Compound & Space group & Theory & Result & lab value \\
\hline
Sr₁₂Co₁₀O₂₇ & P1 & HSE06 hybrid DFT & calculated band gap 2.35 eV & - \\
rubidium hexafluorotitanate & P6₃mc & r2SCAN meta-GGA & bulk modulus 25 GPa & - \\
La8Au2C & C2/m & r2SCAN meta-GGA & net magnetic moment 0.00 μB per atom & - \\
ordered Sc₂Mg₀.₅Zn₀.₅ & P4/mmm & r2SCAN meta-GGA & net magnetic moment 0.00 μB per atom & - \\
Sc₃Rh₂Ga₄ & C2/m & r2SCAN meta-GGA & field gradient Vzz (Rh) 11.1 ×10²¹ V/m²; field gradient's asymmetry (Rh) 0.21 & - \\
Ba₂RhIrO₆ & C2/m & r2SCAN meta-GGA & electrons per atom (filled shells, Ba 5p) 5.9; band centre from the valence band top (filled shells, Ba 5p) -11.82 eV; electrons per atom (filled shells, Rh 4d) 7.2; band centre from the valence band top (filled shells, Rh 4d) -3.14 eV; electrons per atom (filled shells, Ir 5d) 6.5; band centre from the valence band top (filled shells, Ir 5d) -4.36 eV & - \\
MgS & R3m & r²SCAN shifted to the HSE06 gap & refractive index at long wavelengths 1.97; electronic permittivity 3.87; refractive index at 589 nm 2.02; birefringence at long wavelengths 0.011; birefringence at 589 nm 0.013; Abbe number 25 & MgS (B1, Fm-3m): refractive index 2.271 (at 589 nm); MgS (rock salt, Fm-3m): electronic permittivity 5.1 \\
ordered YIn₀.₅Al₀.₅ & P4/mmm & r2SCAN meta-GGA & calculated band gap 0.00 eV & - \\
C₁₈H₁₂ & P2₁/c & r²SCAN+rVV10 & electron density of states mass 7.2 m_e; effective density of conduction states at 300 K 4.8e+20 per cm³; distance to the next conduction band 0.00 eV; hole mass 4.6 m_e; hole density of states mass 4.3 m_e; effective density of valence states at 300 K 2.2e+20 per cm³ & - \\
K₄RuO₄ & I4/m & r2SCAN meta-GGA & bulk modulus 35 GPa & - \\
SrGaAl₃ & I4mm & r2SCAN meta-GGA & nearest neighbours (Ga–Al) 2.57 Å; nearest neighbours (Sr–Ga) 3.36 Å & - \\
MgZr4Rh5 & P4/mmm & r2SCAN meta-GGA & resistivity times mean free path along worst axis 24.2 ×10⁻¹⁶ Ω m² & - \\